single Cu adatom on Co-substituted Al(111) (Co in 1/4 of the top layer) by transition-state theory on RPBE with PBEsol's prefactor (remark: not checked against measurements; the adatom is partly embedded, or the surface buckles under it; the clean slab's structure differs between functionals; the added element's arrangement is assumed) → rate constant k_hop(25 °C) per path, second easiest direction 2.7e-15 s⁻¹, rate constant k_hop(100 °C) per path, second easiest direction 7.8e-10 s⁻¹, rate constant k_hop(250 °C) per path, second easiest direction 0.0013 s⁻¹, rate constant k_hop(400 °C) per path, second easiest direction 3.7 s⁻¹
a single In adatom on Mo(211) by transition-state theory on r2SCAN+rVV10 (remark: this method missed its lab check on barriers; the slab's magnetism may be an artefact) → rate constant k_hop(25 °C) per path, second easiest direction 4.9e-11 s⁻¹, rate constant k_hop(100 °C) per path, second easiest direction 2e-06 s⁻¹, rate constant k_hop(250 °C) per path, second easiest direction 0.38 s⁻¹, rate constant k_hop(400 °C) per path, second easiest direction 310 s⁻¹
Cl/W(100) (single adatom) by transition-state theory on PBEsol with r2SCAN+rVV10's prefactor (remark: the same calculation in r2SCAN+rVV10 missed its lab check on barriers) → rate constant k_hop(25 °C) per path, second easiest direction 630000 s⁻¹, rate constant k_hop(100 °C) per path, second easiest direction 1.6e+07 s⁻¹, rate constant k_hop(250 °C) per path, second easiest direction 6.8e+08 s⁻¹, rate constant k_hop(400 °C) per path, second easiest direction 5.3e+09 s⁻¹
Au/Ru(10-10) (single adatom) by transition-state theory on RPBE with PBEsol's prefactor (remark: the same calculation in r2SCAN+rVV10 missed its lab check on barriers; the program warned about an electronic state; the slab's magnetism may be an artefact) → rate constant k_hop(25 °C) per path, second easiest direction 210000 s⁻¹, rate constant k_hop(100 °C) per path, second easiest direction 5.1e+06 s⁻¹, rate constant k_hop(250 °C) per path, second easiest direction 1.9e+08 s⁻¹, rate constant k_hop(400 °C) per path, second easiest direction 1.4e+09 s⁻¹
single W adatom on 3% biaxially tensile-strained Cu(110) by transition-state theory on PBEsol with r2SCAN+rVV10's prefactor (remark: not checked against measurements; the adatom is metastable, as it's lower once it enters or rearranges the surface; functionals disagree on its spin) → rate constant k_hop(25 °C) per path, second easiest direction 1.3e-21 s⁻¹, rate constant k_hop(100 °C) per path, second easiest direction 5.9e-15 s⁻¹, rate constant k_hop(250 °C) per path, second easiest direction 2.4e-07 s⁻¹, rate constant k_hop(400 °C) per path, second easiest direction 0.0040 s⁻¹
single In adatom on Si(100)-(2×1), with one OH and one H on each dimer, and every OH on the same side of the row by transition-state theory on r2SCAN+rVV10 (remark: this method missed its lab check on barriers; the search for paths was incomplete; may depend on the cell and k-mesh) → rate constant k_hop(25 °C) per path, second easiest direction 26 s⁻¹, rate constant k_hop(100 °C) per path, second easiest direction 3700 s⁻¹, rate constant k_hop(250 °C) per path, second easiest direction 1e+06 s⁻¹, rate constant k_hop(400 °C) per path, second easiest direction 2.3e+07 s⁻¹